P substituting for C in GaTi6C (R-3, rhombohedral) (sublattice concentration 1/4) was studied in DFT (r2SCAN), where its lattice constant a equals 7.782 Å, its lattice constant c equals 7.238 Å, its mean distance from the doped site to its 6 nearest neighbours equals 2.301 Å and its change in volume per atom equals 1.793 %. Within DFT (r2SCAN), Ag2Ca3Ba2 (C2/m, monoclinic) is found to have a lattice constant a of 13.11 Å, a lattice constant b of 4.469 Å, a lattice constant c of 10.20 Å, a density of 3.729 g/cm³, a mean distance to the nearest neighbour of 3.233 Å and a β of the conventional cell of 114.5 °.